{"compound": "bare (110) surface of rutile SnO2", "system": "etch step *OH + *OH → *O + H2O(g) (H2O forming from OH and a neighbouring OH; once the site has reacted with 2 HCl), 1.29 nm² surface cell", "method": "r2SCAN+rVV10", "remark": "sensitive to the slab's thickness", "calculated E_gap (thin slab, incl. surface states, TS) [eV]": 1.28, "calculated electronic gap of the thin product slab (surface states included, no gas-phase products present) [eV]": 1.17}
{"compound": "gallium arsenide (GaAs)", "system": "pair made of a B dopant on a Ga site and a Ga-on-As antisite, charge +1, spin 1/2, about Cs symmetry, nucleus: Ga with 3 As at 2.44 to 2.47 Å and 1 Ga at 2.57 Å, 2.57 Å from the atom with the most spin, mean of 2 alike", "method": "HSE06 hybrid DFT", "remark": "probably depends on the cell's size", "Voronoi atomic spin population ρ [electrons]": 0.141, "s contribution to the site's PAW-sphere spin magnetisation [electrons]": 0.019, "Np↑ − Np↓ in the atom's PAW sphere [electrons]": 0.101, "d-orbital spin population in the atom's PAW sphere [electrons]": 0.009}
{"compound": "individual C atom on a suspended, defect-free single-layer h-BN membrane", "system": "position: landing site", "method": "r2SCAN+rVV10", "guest–midplane distance [Å]": 1.74, "C Bader charge [e]": -0.23, "on-site magnetic moment of C within the PAW radius [μ_B]": 0.84, "nearest-neighbour C(guest)–N(sheet) separation [Å]": 1.69, "maximum atomic displacement Δr_max within the membrane [Å]": 0.16, "total m_spin [μ_B]": 2}
{"compound": "fluorine substituting for oxygen in amorphous indium gallium zinc oxide (In:Ga:Zn = 1:4:1)", "system": "O site originally coordinated by Ga (1.91 Å), Zn (1.92 Å) and In (2.44 Å)", "method": "DD-PBE0", "remark": "a learned potential made the glass; not checked against measurements; one site in one model", "Fermi level, counted upwards from the conduction band minimum, at which the ion takes two electrons and parts into a neutral O vacancy and a distant ion (charge +1) [eV]": -0.03}
{"compound": "NH2NH adsorbed on Ir(111) precovered with 1.9 (Cp) per nm²", "system": "1.61 nm² cell", "method": "rev-vdW-DF2", "remark": "this method missed its lab check on clean surfaces; the layer has a lower arrangement that the search missed; the clean surface's cell may differ in width", "ΔΔE_ads vs. clean surface (positive = weaker binding) [eV]": 0.45}
{"compound": "antimony telluride (Sb2Te3)", "system": "primary knock-on tellurium atom, tetradymite structure, recoiling atom with 6 Sb bonds, 140-atom supercell, 0 K, at the r2SCAN+rVV10 lattice, about 3° off the direction of one bond, heading into that neighbour, 3° from the nearest bond, 132° from the c axis, trajectory line 0.2 Å from the Sb atom 3.2 Å ahead, single trajectory, PKA energy 9.09 eV", "method": "HSE06 on r2SCAN geometries", "remark": "not checked against measurements", "maximum potential energy along the trajectory relative to the perfect crystal [eV]": 5.97}
{"compound": "single Zn adatom on α-quartz SiO2(0001) with 9.7 geminal silanols per nm²", "method": "DFT (PBEsol)", "remark": "the same calculation in r2SCAN+rVV10 missed its lab check on barriers; the adatom is only metastable, as it can react with the surface; the search for paths was incomplete; a saddle lies slightly off the traced path", "lowest-barrier direction's hop activation energy [eV]": 0.023}
{"compound": "reaction AlH3(N(CH3)3)* → AlH2(N(CH3)3)* + H* on Al/Ni-terminated NiAl(110) precovered with 3.7 (Cp) per nm²", "system": "surface cell area 1.64 nm²", "method": "r2SCAN+rVV10//rev-vdW-DF2", "remark": "the same calculation in rev-vdW-DF2 missed its lab check on clean surfaces' barriers; the layer rearranges into a higher form than its reference, and a lower one may exist; the clean surface's cell may differ in width", "transition-state energy relative to that on the clean surface, both referenced to the gas phase [eV]": 1.12}
{"compound": "B in a subsurface interstitial site of stepped Rh(211)", "system": "B in its lowest-energy position at depths up to 2.15 Å, 1.4 atoms nm⁻²", "method": "RPBE on rescaled rev-vdW-DF2 geometries", "remark": "the same calculation in rev-vdW-DF2 missed its lab check on pure metals", "ΔE_abs for BH3(g) → B(abs) + 3/2 H2(g) (negative if exothermic) [eV]": -1.45, "relative energy vs. surface B [eV]": 0.44}
{"compound": "fluorinated rutile GeO2(110), with 5.6 terminal F and 5.6 bridging F per nm²", "system": "recoil ejection of F from the surface, kick along the outward normal to the F atom, which has 1 F-Ge bond to the surface and is outermost, 1.07 nm² cell at 0 K", "method": "RPBE on r2SCAN geometries", "remark": "not checked against measurements", "rigid dissociation energy for loss of neutral F (no atoms relaxed) [eV]": 4.39}
{"compound": "F/NH-terminated β-Si3N4(0001) (6.0 F/nm², 6.0 NH/nm²)", "system": "etch step (*N)SiF3 + COF2(g) → *N(COF) + SiF4(g) (COF2 breaking the last Si-N back bond; once the site has reacted with 2 HF), 1.50 nm² surface cell", "method": "r2SCAN+rVV10", "ZPE correction to Ea (adsorbed state → TS) [eV]": -0.04, "ΔE_ZPE of the transition state vs. separated reactants [eV]": -0.02, "ΔZPE_ads (before reaction) [eV]": 0.02, "zero-point contribution to ΔE_rxn from separated reactants to separated products [eV]": 0.00}
{"compound": "α-AlF3(01-12) with an added AlF3 monomer", "system": "ligand transfer F* + Al(NMe2)3 → NMe2* + AlF(NMe2)2, which hands NMe2 to the added Al atom (originally bonded to 5 F), 1.92 nm² surface cell", "method": "HSE06-D3(BJ)//r2SCAN+rVV10", "remark": "r2SCAN+rVV10 missed its lab check on barriers; a lower path may exist; no saddle was found; the barrier may be largely the molecule's release from another site; the product has a lower form", "energy barrier from the adsorbed state [eV]": 2.70}
{"compound": "cubic Y2O3", "space_group": "Ia-3", "system": "Sb on Y's site, charge -3, spin 1/2, on the Y site with 6 O at a mean 2.28 Å, about C2 symmetry, nucleus: Sb with 2 O at 2.15 to 2.16 Å, part of the defect and with the most spin", "method": "r2SCAN on HSE06 geometries", "remark": "this charge is never the stable one; the isotropic part lacks core polarization; in a test radical the isotropic part was over 25% off the all-electron value", "isotropic ¹²¹Sb hyperfine coupling constant [MHz]": -584, "anisotropic ¹²¹Sb hyperfine constant b (A∥ = a + 2b) [MHz]": 404}
{"compound": "Ga,V-codoped polar orthorhombic ZrO2 (Pca2₁) with 3.12% Ga and 3.12% V on the cation sites", "system": "zero stress, single Zr30GaVO64 SQS, homogeneous polarization switching via Pbcm, O ions crossing the cation planes", "method": "r2SCAN meta-GGA", "remark": "the same calculation in r2SCAN+rVV10 missed its lab check; real films switch at far lower fields", "intrinsic coercive field from the maximum slope of the switching path, forward [MV/cm]": 12.7, "homogeneous-switching coercive field from the path's steepest slope, backward [MV/cm]": 13.3}
{"compound": "one N atom on free-standing monolayer 1H-WS2 with a double S vacancy spanning both faces at minimum separation", "system": "at the maximum of the minimum-energy path through the sheet", "method": "rev-vdW-DF2 on r2SCAN+rVV10 geometries", "remark": "bonds of the sheet break open", "total m_spin [μ_B]": 1}
{"compound": "SiHCl3 adsorbed on the Si-terminated NiSi2(111) surface precovered with 15.6 Si atoms/nm²", "system": "surface cell area 1.15 nm²", "method": "optB88-vdW//rev-vdW-DF2", "remark": "the same calculation in rev-vdW-DF2 missed its lab check on clean surfaces", "surface binding energy of the adsorbate, Eb (negative if bound) [eV]": -0.45, "ΔΔE_ads vs. clean surface (positive = weaker binding) [eV]": 0.05}
{"compound": "GaP", "space_group": "F-43m", "system": "recoiling P atom, bonded to 4 Ga, 144-atom cell at 0 K, kicked about 3° off [111], 68° from pointing at a bonded neighbour, on a line that passes 2.0 Å from the Ga atom 4.0 Å ahead, one trajectory after a recoil of 11.9 eV", "method": "r2SCAN molecular dynamics", "time of maximum potential energy [fs]": 102.8, "distance of the primary knock-on atom (PKA) from its initial position when the potential energy is highest [Å]": 3.94, "Ga–Ga distance of closest approach in the simulation cell [Å]": 2.40, "minimum Ga–P pair separation r_min attained in the simulation box [Å]": 2.00, "P–P distance of closest approach in the simulation cell [Å]": 2.01}
{"compound": "clean Si(001)-2×1", "system": "band of the bend of GeH bonded to three Si (2 modes per cell) at the reacting site after the step NH3(g) → NH2* + H* (at neighbouring atoms of two dimers in one row (bare Ge and bare Ge)), 2.4 nm² cell", "method": "r2SCAN+rVV10", "remark": "not checked against measurements; the product may have lower forms", "infrared intensity I⊥ (per cell, field perpendicular to the surface plane) [km/mol]": 0.2}
{"compound": "HfZrO4", "space_group": "Pc", "system": "W on Hf's site next to a vacancy of Zr, polar orthorhombic phase, Hf and Zr in alternate (001) planes, charge -1, spin 1/2, about C1 symmetry, nucleus: Zr with 7 O at 2.00 to 2.29 Å, 2.13 Å from the atom with the most spin", "method": "HSE06 hybrid DFT", "remark": "this charge is never the stable one; the isotropic part lacks core polarization", "⁹¹Zr anisotropic hyperfine coupling constant b (A∥ = a + 2b) [MHz]": -1.22}
{"compound": "monoclinic (P21/c) HfO2 with Sc on 6.25% of the cation sites and compensating vacancies on 1.56% of the O sites", "system": "clamped to the polar phase's (111) plane at +2% biaxial strain, in its own lowest orientation, one quasi-random Hf30Sc2O63 cell", "method": "HSE06 on r2SCAN+rVV10 geometries", "remark": "not checked against measurements", "relative energy with respect to the ferroelectric Pca2_1 film [meV per formula unit]": -1.4}
{"compound": "glassy Ga2O3", "system": "O atom (neighbours Ga at 1.85 Å (which has 4 O), Ga at 1.92 Å (5 O), Ga at 1.95 Å (5 O)), pristine, quenched model 8", "method": "r2SCAN meta-GGA", "remark": "not checked against measurements; a learned potential made the glass", "initial-state ΔBE(O 1s) vs. the O mean in the defect-free film [eV]": -0.19}
{"compound": "α-alumina", "space_group": "R-3c, No. 167", "system": "interstitial Co, in the q = -1 charge state", "method": "r2SCAN meta-GGA", "remark": "such values missed their lab check, which had only other elements", "initial-state chemical shift of the aluminum 2p binding energy for one atom 3.2 Å from the centre of the defect, referenced to the perfect lattice [eV]": -0.39, "initial-state chemical shift of the aluminum 2p binding energy for one atom 3.4 Å from the centre of the defect, referenced to the perfect lattice [eV]": -0.67, "initial-state chemical shift of the aluminum 2p binding energy for one atom 4.4 Å from the centre of the defect, referenced to the perfect lattice [eV]": -0.80}
{"compound": "amorphous In-Ga-Zn oxide (In:Ga:Zn = 2:1:3)", "system": "In atom (neighbours O at 2.08, 2.09, 2.11, 2.19 and 2.21 Å; nearest metal Zn at 2.94 Å), defect-free, quenched sample 7", "method": "HSE06 ΔSCF on r2SCAN geometries", "remark": "not checked against measurements; a learned potential made the glass", "In 3d core-level binding energy shift relative to the In average in the defect-free film [eV]": -0.34}
{"compound": "reaction Al(CH3CH(CH2)CH3)(acac)* → Al(acac)* + CH3CH(CH2)CH3* on Al-terminated Ni2Al3(10-11)", "system": "acac: acetylacetonate", "method": "harmonic transition-state theory on rev-vdW-DF2", "remark": "this method missed its lab check on barriers", "log10(k1/s⁻¹), forward step, T = 200 °C": 0.8, "log10(k1/s⁻¹), forward step, T = 300 °C": 2.9, "log10(k1/s⁻¹), forward step, T = 400 °C": 4.5, "base-10 logarithm of the per-site reverse rate constant in s⁻¹ at 300 °C and unit coverages": 4.7}